CsTlVCl6 (C2)
functional: HSE06
calculated smallest valence-to-conduction band separation at the same k-point: 1.72 eV
calculated band gap in the presence of spin-orbit coupling: 1.69 eV

C12H26Br2N2O2 (P-1)
functional: HSE06
calculated smallest valence-to-conduction band separation at the same k-point: 6.40 eV
calculated band gap in the presence of spin-orbit coupling: 6.35 eV